Calculated properties

1. BaCaSn intermetallic [Pnma, #62]: r2SCAN+rVV10 incompressibility 31 GPa